Simulation summary

* bare Ir(111), C atom (in C9H15Pt; bonded to H, 2 C and Pt; one of 2 alike) of the adsorbed product of the step Pt(MeCp)Me3 → C9H15Pt* + H* (Pt(MeCp)Me3 dissociates at a C-H bond of the ring's methyl), coverage 0.98 per nm²: RPBE ΔSCF on r2SCAN+rVV10 geometries (remark: not checked against measurements; the product may have lower forms) core-level C 1s binding-energy shift (relative to C bonded to H, 2 C and Pt in gaseous Pt(MeCp)Me3, 1.43, 1.43 and 2.33 Å from its heavy neighbours, after adding the adsorbate-free surface's work function) 0.12 eV
* bare TiN(100) vs. a-SiO2, σ(OH) = 4.1 nm⁻², initial uptake of (1-ethyl-1,4-cyclohexadiene)(ethylbenzene)ruthenium after the inhibitor trimethoxy(propyl)silane (100 Pa; a layer with a one-molecule gap in each cell wherever it stays), precursor pressure of 10 Pa: transition-state theory on rev-vdW-DF2//r2SCAN+rVV10 (no better than guessing on published processes) (remark: this method missed its lab check on sticking probabilities; first steps on ideal surfaces, not a film's selectivity; one patch of a glass that a learned potential made; the limits are for a further step that takes 1 s or no time; the reference surface relaxed to a lower form; the slab has a lower form; this approach missed its lab check on selectivity; uptake on SiO2 is rough; uptake on TiN(100) may be too low) lower limit of log10 of the uptake rate on TiN(100) over that on SiO2 (150 °C) -10.2, lower limit of log10 of the uptake rate on TiN(100) over that on SiO2 (250 °C) -8.2, lower limit of log10 of the uptake rate on TiN(100) over that on SiO2 (350 °C) -6.7, upper limit of log10 of the uptake rate on TiN(100) over that on SiO2 (150 °C) -4.1, upper limit of log10 of the uptake rate on TiN(100) over that on SiO2 (250 °C) -0.4, upper limit of log10 of the uptake rate on TiN(100) over that on SiO2 (350 °C) 0.4